First-principles data

reaction RuCp2* → Ru(cyclo[CCHCHCHCH])(Cp)* + H* on Ru(10-11) by harmonic transition-state theory on rev-vdW-DF2 (remark: this method missed its lab check on barriers; an adsorbate's ring lies on the surface, and has nearly left its metal) -> log10 of the site-normalized backward rate constant in s⁻¹ at unit coverages, 300 °C -16.1
Si2H6(a) → SiH3SiH2(a) + H(a) on the Mo(321) surface with a preadsorbed silicon density of 5.4 atoms/nm², 1.11 nm² cell by harmonic transition-state theory on RPBE//rev-vdW-DF2 (remark: a bond is so stretched that an adsorbate may be little more than its pieces) -> log10 of the site-normalized backward rate constant in s⁻¹ at unit coverages, 300 °C 5.3
the reaction Al(acac)(CH3)2* → Al(acac)(CH3)* + CH3* on Pt(111), acac: acetylacetonate by harmonic transition-state theory on optB88-vdW//rev-vdW-DF2 (remark: the same calculation in rev-vdW-DF2 missed its lab check on barriers) -> log10 of the site-normalized backward rate constant in s⁻¹ at unit coverages, 300 °C 0.1, log10 of the probability of reaction per surface impingement from the gas at 300 °C 0.0
the reaction SiCl2I* → SiClI* + Cl* on Mo/Si-terminated tetragonal MoSi2(110) by harmonic transition-state theory on rev-vdW-DF2 (remark: this method missed its lab check on barriers) -> log10 of the site-normalized backward rate constant in s⁻¹ at unit coverages, 300 °C 9.8
dissociation of adsorbed SiH2I2 into adsorbed SiH2I and adsorbed I on Ni-terminated δ-Ni2Si(100), axes ordered b < a < c, at a CH2CHCH2 precoverage of 2.9 nm⁻², 1.05 nm² cell by harmonic transition-state theory on RPBE//rev-vdW-DF2 (remark: the layer rearranges into a higher form than its reference, and a lower one may exist; the barrier may be too high, as the path starts above the reactants' lowest state; the saddle has no imaginary mode on a rigid slab; the barrier may be too low, as DFT didn't follow the whole path) -> log10 of the site-normalized backward rate constant in s⁻¹ at unit coverages, 300 °C -0.1
the reaction Si3H8* → SiH3SiH2SiH2* + H* on Si-terminated NiSi2(111) precovered with 15.6 Ni per nm², 1.15 nm² cell by harmonic transition-state theory on r2SCAN+rVV10//rev-vdW-DF2 (remark: the same calculation in rev-vdW-DF2 missed its lab check on clean surfaces' barriers; an adsorbate has partly split; an adsorbed state may be short-lived) -> log10 of the site-normalized backward rate constant in s⁻¹ at unit coverages, 300 °C 5.8
reaction NO* → N* + O* on Al/Cu-terminated θ-CuAl2(101) by harmonic transition-state theory on rev-vdW-DF2 (remark: this method missed its lab check on barriers; the surface itself rearranges) -> log10 of the site-normalized backward rate constant in s⁻¹ at unit coverages, 300 °C -15.2
the reaction CNH* → CN* + H* on Ni/Si-terminated NiSi(111) by harmonic transition-state theory on r2SCAN+rVV10//rev-vdW-DF2 (remark: the same calculation in rev-vdW-DF2 missed its lab check on barriers) -> log10 of the site-normalized backward rate constant in s⁻¹ at unit coverages, 300 °C 0.4